First-principles data

## initially bare α-Al2O3(0001), after replacing 10.2 O per nm² by 2 F each, 1.37 nm² cell
r²SCAN+rVV10 results
remark: a rebuilt layer, which a real surface needn't reach; from a provisional projection
mean ICOHP of the intact back bonds to O before the modification (surface Al bonded to 2 F of the added atoms): -4.57 eV
mean ICOHP of the intact back bonds to O after the modification (surface Al bonded to 2 F of the added atoms): -4.84 eV

## a rearranged form of amorphous InGaZnO4 with OH, after replacing 0.9 OH per nm² by Br, 1.16 nm² cell
r²SCAN+rVV10 results
remark: from a provisional projection; one patch of a glass that a learned potential made
mean ICOHP of the intact back bonds to O before the modification (surface In bonded to 1 Br of the added atoms): -3.20 eV
mean ICOHP of the intact back bonds to O after the modification (surface In bonded to 1 Br of the added atoms): -3.13 eV

## rearranged bare monoclinic HfO2(001) after adsorption of 11.4 HCl/nm², 1.05 nm² supercell
r²SCAN+rVV10 results
remark: a rebuilt layer, which a real surface needn't reach; from a provisional projection
mean ICOHP of the intact back bonds to O before the modification (lifted surface Hf bonded to 4 Cl of the added atoms): -7.50 eV
mean ICOHP of the intact back bonds to O after the modification (lifted surface Hf bonded to 4 Cl of the added atoms): -3.76 eV

## rearranged OH-terminated amorphous SiO2 after adsorption of 2.8 HCl/nm², 1.45 nm² supercell
r²SCAN+rVV10 results
remark: a rebuilt layer, which a real surface needn't reach; from a provisional projection; one patch of a glass that a learned potential made
mean ICOHP of the intact back bonds to O before the modification (surface Si bonded to 1 Cl of the added atoms): -8.75 eV
mean ICOHP of the intact back bonds to O after the modification (surface Si bonded to 1 Cl of the added atoms): -8.74 eV

## initially bare wurtzite ZnO(10-10), after adsorbing 3.0 HCl per nm², 1.34 nm² cell
r²SCAN+rVV10 results
remark: from a provisional projection
mean ICOHP of the intact back bonds to O before the modification (surface Zn bonded to 1 Cl of the added atoms): -2.41 eV
mean ICOHP of the intact back bonds to O after the modification (surface Zn bonded to 1 Cl of the added atoms): -1.95 eV